At the optB88-vdW//rev-vdW-DF2 level, RuF5 adsorbed on Ru/Si-terminated CsCl-type RuSi(110) (remark: the same calculation in rev-vdW-DF2 missed its lab check; some starts fell apart, so it may be short-lived) shows a ΔE<sub>ads</sub> (negative for stable adsorption) of -4.68 eV and a formation energy relative to Ru(s), HF(g) and H<sub>2</sub>(g) of -0.66 eV.
At the ωB97X-D3(BJ) level, gaseous HfCl3Br (name: bromotrichlorohafnium) shows a Hf–Cl distance (center to ligand) of 2.313 Å, a hafnium–bromine distance of 2.460 Å, a ∠Br–Hf–Cl of 110 ° and a Cl–Hf–Cl interatomic angle of 109 °.
According to PBEsol + Boltzmann transport with a constant mean free path, iridium oxide in P4<sub>2</sub>/mnm, tetragonal (structure optimized with r2SCAN) (remark: the same calculation in r2SCAN missed its lab check) has an apparent carrier concentration from the magnitude of the mean Hall coefficient at 295 K of 8.13 ×10²² cm⁻³ and a Hall mobility per nanometre of carrier mean free path (T = 295 K) of 0.644 cm²/(V s).
According to ωB97M-V//ωB97X-D3(BJ), gaseous WOCl (name: chlorooxotungsten) (remark: a ground state's spin is unsure) has a W 6s character of the added electron's orbital in the geometry-optimised anion of 66 %, a W 5d character of the added electron's orbital in the geometry-optimised anion of 26 % and an RMS radius of the excess-electron orbital in the relaxed anion of 2.0 Å.
According to scalar-relativistic MP2, an isolated N⁰–Co⁰ atom pair (pair energy minus the sum of the isolated-atom energies, lowest state found) (remark: not checked against measurements) has an interaction energy at a separation of 0.4 Å of 764.7 eV, an interaction energy at a separation of 0.5 Å of 386.3 eV, an interaction energy at a separation of 0.6 Å of 193.2 eV, an interaction energy at a separation of 0.7 Å of 100.1 eV, an interaction energy at a separation of 0.8 Å of 53.47 eV and an interaction energy at a separation of 0.9 Å of 28.47 eV.
At the r2SCAN + Boltzmann transport with a constant relaxation time level, Cu3Au-type Cu<sub>3</sub>Pt (structure optimized with r2SCAN) (remark: this method missed its lab check on Hall coefficients for a constant mean free path; the mean Hall coefficient's sign depends on the scattering that is assumed) shows a low-field ordinary Hall constant at 295 K (positive if hole-like) of -0.483 ×10⁻¹⁰ m³/C.
At the scalar-relativistic Hartree-Fock level, an isolated Al⁰–Zn⁰ atom pair (pair energy minus the sum of the isolated-atom energies, lowest state found) (remark: not checked against measurements) shows an interaction energy at a separation of 0.5 Å of 770.1 eV, an interaction energy at a separation of 0.6 Å of 450.9 eV, an interaction energy at a separation of 0.7 Å of 271.7 eV, an interaction energy at a separation of 0.8 Å of 159.7 eV, an interaction energy at a separation of 0.9 Å of 96.13 eV and an interaction energy at a separation of 1 Å of 60.31 eV.
According to rev-vdW-DF2, CH<sub>2</sub>N* ⟶ CH<sub>2</sub>* + N* at the Si-terminated (011) facet of RhSi (MnP structure type, lattice constants b < a < c) (remark: not checked against measurements) has a reaction energy for separately adsorbed reactants and products of 0.88 eV.
According to DD-r2SCAN, Tc on Ga's site in InGaZnO4 in P2/m (with its cations ordered, in its lowest form at each charge) (remark: not checked against measurements) has a charge-state transition level (+1/0) referenced to the VBM of 3.13 eV, a pressure coefficient of the (+1/0) transition level relative to the valence band maximum of -1 meV/GPa and a pressure coefficient of the energy separation from the (+1/0) level up to the CBM of 24 meV/GPa.
At the PBE0-D3(BJ)//ωB97X-D3(BJ) level, the reaction PHF<sub>2</sub>(g) → PHF(g) + F(g) (remark: not checked against measurements) shows a bond strength (BDE, 0 K) of 5.02 eV.
According to harmonic transition-state theory on r2SCAN+rVV10//rev-vdW-DF2, the Ta(CH<sub>3</sub>)<sub>3</sub>Cl<sub>2</sub>* + H* -> Ta(CH<sub>3</sub>)<sub>2</sub>Cl<sub>2</sub>* + CH<sub>4</sub>* step on the Al-terminated Al<sub>3</sub>Ta(110) slab (remark: the same calculation in rev-vdW-DF2 missed its lab check on barriers) has a log10 of the reverse rate constant in s⁻¹ at 300 °C, per site at unit coverages of -12.0.
According to DD-PBE0, F on O's site in amorphous In-Ga oxide (In:Ga = 3:1) (at an O site originally bonded to Ga at 1.91 Å, In at 2.20 Å, In at 2.21 Å, In at 2.33 Å) (remark: a learned potential made the glass; not checked against measurements; one site in one model) has a V_O filling energy per ½F<sub>2</sub> (charge 0 vacant, +1 occupied, ε<sub>F</sub> at the CBM, negative if energy is released) of -4.45 eV and a V_O filling energy per ½F<sub>2</sub> (charge +2 vacant, +1 occupied, ε<sub>F</sub> at the CBM, negative if energy is released) of -4.12 eV.
At the r2SCAN on r2SCAN+rVV10 geometries level, the adsorbed product of the step O-H* + AlCl3 → O-AlCl2* + HCl on (101) face of alpha-cristobalite SiO<sub>2</sub> carrying 4.9 hydroxyls per square nanometre as single silanols (θ = 0.61 nm⁻²) (remark: the product may have lower forms) shows an adsorbate-induced vacuum level shift relative to the adsorbate-free surface of 0.38 eV.
According to HSE06, a Si dangling bond (backed by three C) near the interface of Al2O3 on 4H-SiC(0001) (0.9 Å into the 4H-SiC from interface 1, the Si face, (0001), of 4H-SiC against Al2O3) (remark: one site in one model; this method failed its lab check) has an E<sub>vert</sub>(+1 → 0) − E<sub>V</sub> in 4H-SiC of 2.82 eV, a Franck-Condon relaxation energy in charge state 0 after the vertical transition from +1 of 1.17 eV, an E<sub>vert</sub>(0 → +1) − E<sub>V</sub> in 4H-SiC of 0.50 eV, a Franck-Condon relaxation energy in charge state +1 after the vertical transition from 0 of 1.15 eV and a total mass-weighted displacement, +1/0 of 2.5 amu^½ Å.
According to rev-vdW-DF2, Co(CO)<sub>4</sub> adsorbed on the (111) facet of CoSi<sub>2</sub> with Si as the terminating layer (remark: this method missed its lab check on binding energies) has a free energy of adsorption with harmonic vibrational contributions at 200 °C and 10 Pa of -0.36 eV, a free energy of adsorption with harmonic vibrational contributions at 300 °C and 10 Pa of -0.06 eV and a free energy of adsorption with harmonic vibrational contributions at 400 °C and 10 Pa of 0.25 eV.
At the RPBE level, a substitutional Y impurity in α-cobalt (remark: this method missed its lab check) shows a lowest principal elastic dipole moment (positive sign: defect expands the lattice) of 16.7 eV, a middle principal value of the elastic dipole tensor P<sub>ij</sub> (positive = expands the crystal) of 16.7 eV and a largest principal value of the elastic dipole tensor (positive for lattice expansion) of 19.7 eV.
According to RPBE//rev-vdW-DF2, dissociation of adsorbed CH<sub>2</sub> into CH* and H* on Si-terminated Mo<sub>5</sub>Si<sub>3</sub>(110) has an energy barrier for the surface reaction from the adsorbed initial state of 0.67 eV.
According to transition-state theory on r2SCAN+rVV10, the reaction Ta-O + NH3 → Ta-NH2 + H-O of one molecule with one Ta-O bond in amorphous-phase Ta<sub>2</sub>O<sub>5</sub> (for one representative 2.02 Å Ta–O bond, attacked Ta coordinated by 6 O, leaving O by 2 Ta, Ta–O–Ta angle 167°) (remark: not checked against measurements; a learned potential made the glass; other bonds change too; may be several orders of magnitude too high; the search is unsure in glasses with a metal; rough, as the saddle's unstable mode wasn't resolved; the attacked bond doesn't fully break; a higher saddle may lie on the way; no tunnelling or back reaction) has a decadic logarithm of the rate in s⁻¹, normalised per bond, with the dissolved molecules in equilibrium with 1 bar of gas at 25 °C of -31.1.
At the r2SCAN+rVV10//rev-vdW-DF2 level, the reaction SiBr3I* → SiBr3* + I* on Si-terminated ZrSi2(021) (axes c < a < b) (remark: the same calculation in rev-vdW-DF2 missed its lab check; the saddle is mainly another motion than the bond's breaking) shows an energy barrier for the surface reaction from the adsorbed initial state of 0.08 eV and an energy of the activated complex relative to the reactant in the gas phase of -0.59 eV.
At the CCSD(T)//PBE0-D3(BJ) level, the gas-phase reaction Ca(OtBu)2 → Ca(OtBu) + OtBu (remark: not checked against measurements) shows a BDE at 298 K of 416.1 kJ mol⁻¹.
At the r2SCAN + SOC level, the Li-Pd-Sn compound LiPd<sub>2</sub>Sn in Fm-3m, cubic (remark: not checked against measurements; the lattice has imaginary phonons at 295 K in one or more functionals) shows a S<sub>F</sub>, summed over both spins of 36.8 Å⁻², an average Fermi velocity of 9.73 ×10⁵ m/s and a DOS at E<sub>F</sub> of 0.374 states/(eV atom).
According to transition-state theory on r2SCAN+rVV10, the reaction MoCl5 → MoCl4* + Cl* at a full inhibitor layer of benzotriazole (bound by benzotriazole → C6H5N3*; 2.0 per nm²) on clean W(110) (supercell area 1.48 nm², p<sub>gas</sub> = 10 Pa) (remark: not checked against measurements; an unconfirmed saddle; the inhibitors move aside, over an unknown barrier; with estimated vibrations) has a log10(k_−1/s⁻¹) for the reverse step at 400 °C of 9.3 and a log10 of the probability of reaction per gas-surface collision at 400 °C of 0.0.
At the rev-vdW-DF2 level, the Hf(NH<sub>2</sub>)Br*-to-Hf(HBr)(NH)* step over the Hf/N-terminated HfN(100) facet (remark: this method missed its lab check; the program warned about an electronic state; probably too high; only an estimate, as no saddle converged) shows an energy barrier for the surface reaction from the adsorbed initial state of 3.05 eV.
According to scalar-relativistic ωB97M-V, the Sn–Sn pair (neutral atoms, isolated) (pair energy minus the sum of the isolated-atom energies, lowest state found) (remark: not checked against measurements) has an interaction energy at a separation of 1.4 Å of 48.47 eV, an interaction energy at a separation of 1.5 Å of 31.45 eV, an interaction energy at a separation of 1.6 Å of 20.30 eV, an interaction energy at a separation of 1.8 Å of 7.913 eV, an interaction energy at a separation of 2 Å of 2.359 eV and an interaction energy at a separation of 2.2 Å of -0.396 eV.